Computed values

SevenNet-0 (machine-learned potential) gives Fe2CoNi (P-6m2) an elastic stiffness c44 of 52.12 GPa, a Hill-averaged Poisson ratio of 0.359, an isotropic aggregate V_P of 5.700 km s⁻¹, a S-wave velocity of the polycrystalline material of 2.672 km s⁻¹ and a Debye temperature from elastic constants of 399.2 K.
DFT (r2SCAN) gives In₂NP (P-4m2) a volume per atom of 20.3 Å3/atom.
HSE06@PBE predicts that Mg₄GeSiO₈ (C2/m) (lattice parameters set to Mg₄SnSiO₈ values) has a calculated band gap of 4.45 eV.
PW91 predicts that cubic BaTiO₃ (Pm-3m) (biaxially strained by +1.5% in the (110) plane, cell otherwise fixed) has a calculated band gap of 1.72 eV. Measurements on unstrained BaTiO3 (Pm-3m) find a band gap of 3.41 eV (thermal gap from high-temperature equilibrium conductivity (above 600 C), conductivity minimum vs PO2).
DFT (PBEsol) gives intermetallic Cu₆AlSn (Pmm2) a lattice constant a of 4.239 Å, a b of 5.317 Å, a c of 4.589 Å, a theoretical density of 8.461 g cm⁻³ and a mean nearest-neighbour distance of 2.559 Å.
r2SCAN+rVV10 predicts that ordered Ge₀.₇₅Sn₀.₂₅ (P-3m1) has a formation enthalpy of 0.06 eV/atom.
rev-vdW-DF2 gives ScGe₂SbTe₅ (P3m1) (uniaxially strained by -1% along [11-20]) (remark: doubtful) an electron effective mass of 0.18 mₑ.
GLLB-SC gives rock salt MgO a calculated band gap of 8.28 eV. In experiments on it, the band gap is 7.7 eV (approximate).